First-principles data

Task: estimate the rev-vdW-DF2 result for the band of the rock of CH3 bonded to N (mixed with the antisymmetric N-C stretch of CH3 bonded to N; the 3rd highest in wavenumber of 3 such; 6 modes per cell) at the reacting site after the step B-O-H* + Hf(NMe2)4 → B-O-Hf(NMe2)3* + HNMe2 (earlier: BCl3 binds at O-H and loses Cl as HCl, then H2O replaces the grafted group's Cl with OH, releasing HCl (twice)) on hydroxylated (101) face of α-cristobalite SiO2 with 4.9 OH nm⁻² present as single silanols (in-plane cell area of 1.6 nm²) (remark: such values missed their lab check in r2SCAN+rVV10; the product may have lower forms).
Answer: intensity-weighted mean harmonic frequency 1047 cm-1